First-principles data

Mn2Nb3VO12 (space group Pc) / r2SCAN+U / E_f -2.72 eV/atom